Compound & Case & Functional & Remark & Bond length W-O [Å] & Shortest bond length W-W [Å] & Longest bond length W-W [Å] & Bond length W-N (to the adsorbate) [Å] \\
\hline
W(110) slab with a p(2×1) array of O adatoms in threefold-coordinated hollows (½ monolayer) & surface W atom (bonded to O and 10 W, and to N of the adsorbate; 1.0 Å below the adsorbate-free surface's top heavy atom) beside the adsorbed product of the step SiMe3(NMe2) → SiMe3* + NMe2*, surface coverage 0.88 nm⁻² & r2SCAN+rVV10 & the product may have lower forms & 2.08 & 2.62 & 3.24 & 2.16 \\